rigid-ion Morse (force field) predicts that Mg2SiO4 (space group P-3m1) (at 7.5 GPa) has an enthalpy relative to the Pnma phase of 72.88 meV/atom.